Computed values

ScLuO3 (space group No. 156), ε_biax = +2.4% in the (0001) plane / SevenNet-0 (machine-learned potential) / strain energy 11.11 meV atom⁻¹ / average in-plane stress (tensile positive) 6.043 GPa